Simulation summary

compound, functional, remark, energy of the helper-mediated transition state (TS) on nitride [eV]
HF in the presence of trifluoroacetic acid (TFA) at 120 °C and 20000 Pa, B3LYP-D3(BJ), "the pressure is the additive's, beside 1,000 Pa of HF", -0.46